Simulation summary

- Ir-Zn-Zr-Al compound Ir6Zn3ZrAl2 (Immm): HSE DOS near EF (about ±0.4 eV) 0.176 states/eV per atom